Simulation summary

hexagonal diamond silicon [P6₃/mmc, hexagonal], -3% biaxial strain in the (10-10) plane by r2SCAN meta-GGA -> energy relative to the unstrained cell 27.26 meV/atom, mean in-plane stress, positive in tension -7.432 GPa
Ga₂In₂Sb₃As [C2, monoclinic] by HSE06 hybrid DFT -> formation energy -0.3 eV/atom
InAuPd [Imma, orthorhombic] by OFR2 -> volume 20 Å³/atom
ZnPt₆Mo [P4/mmm, tetragonal] by MACE-MPA-0 (machine-learned potential) (remark: without LO-TO splitting) -> highest zone-center phonon 183 cm-1
AgLuFr₂Br₆ [Fm-3m, cubic], +0.75% uniaxial strain along [110] by HSE06 hybrid DFT -> calculated band gap 4.3 eV
InRh₂Fe [P4/mmm, tetragonal], at 6 GPa by r2SCAN meta-GGA -> density of states within about 0.2 eV of the Fermi level 0.571 states/eV per atom, mean Fermi velocity 3.386 10⁵ m/s, spin polarisation near the Fermi level -44.17 %, largest spin moment on one atom 3.451 μB
AlGaSrTe₄ [P4/nbm, tetragonal] by PET-OMat-S+D3(BJ) (machine-learned potential) -> volume 32 Å³/atom
GaInW₂O₈ [Imm2, orthorhombic], at 4.5 GPa by GGA-PBEsol -> density of states within about 0.4 eV of the Fermi level 0.438 states/eV per atom
Zr₂TiHfS₆Se₂ [Cm, monoclinic] by DFT-LDA (remark: doubtful: it includes the strain energy of another functional's geometry) -> formation energy -1.5 eV/atom
AlSr₂O₄ [I4/mmm, tetragonal] by WC -> volume 13 Å³/atom
GaZn₂AgSe₄ [I-42m, tetragonal] by optB88-vdW (remark: doubtful: it includes the strain energy of another functional's geometry) -> formation energy -0.6 eV/atom
Pd₅Mg [Cmmm, orthorhombic], +2.4% biaxial strain in the (001) plane by r2SCAN meta-GGA (remark: without LO-TO splitting) -> highest zone-center phonon 257 cm-1